We ran r2SCAN+rVV10 on Be incorporated on the As sublattice in alpha-arsenic(III) selenide (Wyckoff position 4e, coordinated by 3 Se at 2.42 Å on average) and found that its Bader charge on Be for defect charge state q = +1 is 1.63 e, its Bader charge on Be for defect charge state q = 0 is 1.63 e and its Bader charge on Be for defect charge state q = -1 is 1.64 e.